First-principles data

Tl3Mg2US6 [C2/m]
functional: r2SCAN
magnetic moment: 0.0 μB per atom

Zr2Co2Si [Cmmm]
functional: r2SCAN
log moment slope with log volume: 3.59
hydrostatic bulk modulus: 121 GPa